Simulation summary

compound	symmetry	case	method	remark	result
bare RuAl(110)	-	surface Ru atom (bonded to H, 6 Al and 4 Ru, and to Si of the adsorbate; 0.1 Å above the adsorbate-free surface's top heavy atom; one of 4 alike) beside reacted Si2H6 (split into 2 × SiH (on Ru) and 4 × H (on Ru)), coverage 1.00 per nm²	RPBE ΔSCF on r²SCAN+rVV10 geometries	its lab check passed, but had no case like this; its calibration, in a metal, may not carry over; other products may be lower	Ru 3d5/2 binding energy (referenced to the Fermi level, calibrated to one measured line) 279.07 eV
ordered Hf0.5Zr0.5O2	P2_1, monoclinic	B_Hf center, ordered alloy	HSE	a charge may not be stable; the carriers may be the host's own; the host's gap may be too narrow; not checked against measurements	charge-state transition level (3+/2+) referenced to the VBM 0.83 eV; charge-state transition level (3+/2+) under the CBM 4.91 eV
gaseous CH2FCl	-	name: chlorofluoromethane	ωB97M-V//ωB97X-D3(BJ)	not checked against measurements; spin-contaminated; not a one-electron transition, so may not be a spectrum's first strong band	anion vertical detachment energy (anion consists of loosely bound fragments) 3.92 eV
gas-phase dissociative electron attachment e⁻ + SbCl2(OMe) → SbCl2 + OCH3⁻	-	-	CCSD(T)//ωB97X-D3(BJ)	not checked against measurements	thermochemical threshold at 0 K 1.68 eV